Computed values

DFT (PBEsol) run on hydroxylated α-cristobalite SiO₂(101) (single silanols, 4.9 OH/nm²), band of the O-H stretch of OH bonded to Hf (the 2nd highest in wavenumber of 3 such; one mode per cell) at the reacting site before the step Hf-O-H* + SiH(NMe2)3 → Hf-O-SiH(NMe2)2* + HNMe2 (earlier: HfCl4 binds at O-H and loses Cl as HCl, then H2O replaces the grafted group's Cl with OH, releasing HCl (three times)), cell covering 1.6 square nanometres finished: mean length of the stretching bonds = 0.969 Å
r²SCAN+rVV10 run on bare β-Ga2O3(010), band of the symmetric C-H stretch of CH3 bonded to N (2 modes per cell) at the reacting site after the step SiMe3(NMe2) → SiMe3* + NMe2*, 1.4 nm² cell (remark: the product may have lower forms) finished: mean length of the stretching bonds = 1.095 Å, Cartesian force constant between the bond's two atoms (along the bond) = 29.1 eV/Å²
rev-vdW-DF2 run on otherwise hydrogen-covered silicon (110) face, band of the antisymmetric C-H stretch of CH3 bonded to Ga (4 modes per cell) at the reacting site after the step Ga(CH3)3(g) → Ga(CH3)2* + CH3* (at two bonded surface atoms (bare Si and bare Si)), cell covering 1.3 square nanometres (remark: the product may have lower forms) finished: mean length of the stretching bonds = 1.101 Å
rev-vdW-DF2 run on bare Rh(111), band of the antisymmetric Ti-Cl stretch of Cl bonded to Rh and Ti (one mode per cell) at the reacting site after the step TiCl4 → TiCl3* + Cl*, 1.0 nm² cell (remark: the product may have lower forms) finished: mean length of the stretching bonds = 2.315 Å
DFT (PBEsol) run on amorphous InGaZnO4 with 6.9 OH per nm², band of the O-H stretch of OH bonded to Ga (one mode per cell) at the reacting site before the step O-H* + Si(OEt)4 → O-Si(OEt)3* + EtOH, 1.2 nm² cell (remark: one small patch, and a learned potential made the glass) finished: mean length of the stretching bonds = 0.971 Å
rev-vdW-DF2 run on hydroxyl-terminated α-Al₂O₃(0001) (15.3 μ-OH/nm²), band of the antisymmetric Hf-O stretch of O bonded to two Al and Hf (mixed with the Al-O stretch of O bonded to two Al and Hf; one mode per cell) at the reacting site after the step O-H* + O-Hf(OH)3* → (O)2Hf(OH)2* + H2O (earlier: HfCl4 binds at O-H and loses Cl as HCl, then H2O replaces the grafted group's Cl with OH, releasing HCl (three times)), cell covering 1.4 square nanometres (remark: the product may have lower forms) finished: mean length of the stretching bonds = 1.977 Å
r²SCAN+rVV10 run on adsorbate-free Ru(0001), band of the antisymmetric C-H stretch of CH3 bonded to three Ru (2 modes per cell) at the reacting site after the step OMe* → O* + CH3* (earlier: OMe is adsorbed alone), cell covering 1.0 square nanometres (remark: the product may have lower forms) finished: mean length of the stretching bonds = 1.116 Å, Cartesian force constant between the bond's two atoms (along the bond) = 24.9 eV/Å²
DFT (PBEsol) run on adsorbate-free Mo(110), band of the Ti-Cl stretch of Cl bonded to Mo and Ti (one mode per cell) at the reacting site after the step TiCl3* → TiCl2* + Cl* (earlier: TiCl4 dissociates at its bond to Cl), cell covering 1.1 square nanometres (remark: the product may have lower forms) finished: mean length of the stretching bonds = 2.306 Å
DFT (PBEsol) run on hydroxylated monoclinic HfO₂(1̄11) with terminal and bridging OH densities of 2.3 and 2.3 nm⁻² respectively, band of the antisymmetric Ga-C stretch of CH2 bonded to C and Ga (one mode per cell) at the reacting site after the step O-H* + GaEt3 → O-GaEt2* + C2H6, cell covering 1.3 square nanometres (remark: the product may have lower forms) finished: mean length of the stretching bonds = 1.970 Å
rev-vdW-DF2 run on adsorbate-free Al(111), band of the antisymmetric Al-O stretch of O bonded to three Al (the lower in wavenumber of 2 such; one mode per cell) at the reacting site after the step MoO2Cl2 → MoOCl2* + O*, cell covering 1.1 square nanometres (remark: the product may have lower forms) finished: mean length of the stretching bonds = 1.852 Å
rev-vdW-DF2 run on (111)-oriented bixbyite Y₂O₃ with a hydroxylated surface (bridging OH: 3.1 nm⁻²), band of the Si-O stretch of O bonded to Si and two Y (one mode per cell) at the reacting site after the step O-H* + SiMe3(NMe2) → O-SiMe3* + HNMe2, cell covering 1.9 square nanometres (remark: the product may have lower forms) finished: mean length of the stretching bonds = 1.644 Å
rev-vdW-DF2 run on amorphous Si₃N₄ surface terminated with 4.3 NH₂ and 4.3 NH groups per nm², band of the symmetric N-H stretch of hydrogen-bonded NH2 bonded to Si (one mode per cell) at the reacting site after the step N-H* + Hf(NMe2)4 → N-Hf(NMe2)3* + HNMe2, cell covering 1.2 square nanometres (remark: one small patch, and a learned potential made the glass; the product may have lower forms) finished: mean length of the stretching bonds = 1.018 Å